Calculated properties

- LaAu10Ag2 in P-1, #2, substitutional nickel on the gold site (Ni_Au) (site 5 of 6), 1 in 20: GGA-PBEsol ΔE_sub 0.82 eV
- Ba2AgZn3Sb4 in C222, Ge substituting for Sb (site 1 of 3), 1 in 12: optB88-vdW (remark: doubtful: it includes the strain energy of another functional's geometry) ΔE_sub 0.10 eV
- cubic pyrochlore Ca2Ta2O7, substitutional iron on the tantalum site (Fe_Ta), 1 in 8: r²SCAN+rVV10 ΔE_sub 7.52 eV
- Cs2TeO3 in P3, #143, substitutional gallium on the tellurium site (Ga_Te), 1 in 6: r2SCAN meta-GGA ΔE_sub 1.76 eV
- ScZr3Sn2 in P-4m2, #115, substitutional silicon on the tin site (Si_Sn), 1 in 8: r2SCAN meta-GGA ΔE_sub -0.39 eV
- SnGe6Si in Cm, #8, substitutional antimony on the germanium site (Sb_Ge) (site 4 of 12), 1 in 36: PET-OMat-S (machine-learned potential) ΔE_sub 0.49 eV
- MgZnRhO4 in Imma, #74, substitutional indium on the zinc site (In_Zn), 1 in 4: HSE06 hybrid DFT ΔE_sub -0.51 eV
- MgCd2SSe2 in Imm2, #44, substitutional arsenic on the selenium site (As_Se), 1 in 10: r2SCAN meta-GGA ΔE_sub 2.45 eV
- LaPd2Ge in Pnma, Cd substituting for Pd, 1 in 16: GGA-PBEsol ΔE_sub 1.36 eV
- L12 PdCu3 in Pm-3m, Ge substituting for Cu, 1 in 24: r²SCAN+rVV10 (remark: doubtful: it includes the strain energy of another functional's geometry) ΔE_sub -0.79 eV
- MgAlB4 in P6/mmm, Sn substituting for Mg, 1 in 4: r²SCAN+D3(BJ) (remark: doubtful: it includes the strain energy of another functional's geometry) ΔE_sub 3.32 eV
- Ga2S3 in I41md, #109, substitutional zinc on the gallium site (Zn_Ga), 1 in 16: DFT-LDA (remark: doubtful: it includes the strain energy of another functional's geometry) ΔE_sub 1.26 eV
- Ca4LaY3Te8 in R-3m, #166, substitutional bromine on the tellurium site (Br_Te) (next to 3 Ca, 1 La and 2 Y), 1 in 16: r2SCAN meta-GGA ΔE_sub 0.71 eV
- SrCo2Al9 in P6/mmm, #191, substitutional platinum on the cobalt site (Pt_Co), 1 in 4: HSE06 hybrid DFT ΔE_sub -1.38 eV
- Hg3Zn2Se5 in Cm, #8, substitutional cadmium on the mercury site (Cd_Hg) (site 2 of 3), 1 in 9: DFT-LDA (remark: doubtful: it includes the strain energy of another functional's geometry) ΔE_sub -0.68 eV
- Mg2Cd3Se5 in Cm, Sb substituting for Se (site 1 of 5), 1 in 15: r²SCAN+D3(BJ) (remark: doubtful: it includes the strain energy of another functional's geometry) ΔE_sub 2.86 eV
- Pd6SiSb2 in P31m, #157, substitutional arsenic on the antimony site (As_Sb), 1 in 12: r²SCAN+rVV10 ΔE_sub 0.14 eV
- Ba11Sr3 in C2/m, #12, substitutional lanthanum on the strontium site (La_Sr) (12-fold site), 1 in 6: r2SCAN meta-GGA ΔE_sub 0.56 eV
- WAlO4 in C2/m, Hf substituting for Al, 1 in 6: GGA-PBEsol (remark: doubtful: the cell's symmetry or starting geometry may have kept it from a lower structure) ΔE_sub 0.81 eV
- Pt2NiZn in I4/mmm, #139, substitutional iridium on the platinum site (Ir_Pt), 1 in 16: MACE-MPA-0 (machine-learned potential) ΔE_sub 0.70 eV
- Ba2RuIrGa6 in Fm-3m, Au substituting for Ru, 1 in 4: HSE06 hybrid DFT (remark: doubtful) ΔE_sub 1.22 eV
- TaMn2Ga in P4/mmm, #123, substitutional zinc on the gallium site (Zn_Ga), 1 in 8: PET-OMat-S (machine-learned potential) ΔE_sub 0.61 eV
- Co2Hf3Ge4 in C2/m, #12, substitutional gallium on the germanium site (Ga_Ge) (3-fold site), 1 in 16: r2SCAN meta-GGA (remark: doubtful: the cells may be in different spin or electronic states, so their differences needn't come from the stated change) ΔE_sub -0.61 eV
- Ti4GaSiC2 in P-6m2, Hg substituting for Ga, 1 in 4: DFT-LDA (remark: doubtful: it includes the strain energy of another functional's geometry) ΔE_sub 0.72 eV
- Rb2Na2ThO4 in C2/m, #12, substitutional calcium on the sodium site (Ca_Na), 1 in 6: r2SCAN meta-GGA ΔE_sub -1.25 eV
- Sn3ZnO4 in Amm2, Sb substituting for Zn (site 1 of 2), 1 in 4: HSE06+D3(BJ) (remark: doubtful: it includes the strain energy of another functional's geometry) ΔE_sub 0.44 eV
- Y2Pd6P3 in P31m, #157, substitutional arsenic on the phosphorus site (As_P), 1 in 9: GGA-PBEsol ΔE_sub 0.57 eV
- MoPt2Cu in P4/mmm, #123, substitutional tungsten on the molybdenum site (W_Mo), 1 in 8: OFR2 (remark: doubtful: it includes the strain energy of another functional's geometry) ΔE_sub 0.11 eV
- AuCu3-type UIn3, substitutional gallium on the indium site (Ga_In), 1 in 24: HSE06 hybrid DFT (remark: doubtful: it includes the strain energy of another functional's geometry) ΔE_sub 0.02 eV
- MnAu4Ag in P4/mmm, #123, substitutional molybdenum on the manganese site (Mo_Mn), 1 in 4: rMS-RPBEl (remark: not the ground state; doubtful: it includes the strain energy of another functional's geometry) ΔE_sub 2.24 eV
- Ta2AlC MAX phase in P63/mmc, #194, substitutional indium on the tantalum site (In_Ta), 1 in 16: r2SCAN meta-GGA ΔE_sub 3.60 eV
- Mg4Pd5Cu in P4/mmm, #123, substitutional gold on the palladium site (Au_Pd) (next to 4 Cu, 4 Mg and 6 Pd), 1 in 20: r2SCAN meta-GGA ΔE_sub 0.22 eV